1. L12 Ni3Ge (Pm-3m), under 12 GPa: DFT-PBEsol (remark: doubtful) N(E) within ~0.2 eV of E_F 0.451 states/eV per atom
2. niningerite (magnesium sulfide), (001) biaxial strain, ε = +1%: DFT-PBEsol calculated minimum vertical band gap 3.569 eV
3. rhombohedral CdMgS2 (R3m): PBE0@PBE calculated band gap 3.62 eV
4. hexagonal TaV2N3 (P-6m2): PET-MAD-S 1.6 (machine-learned potential) formation enthalpy -1.34 eV per atom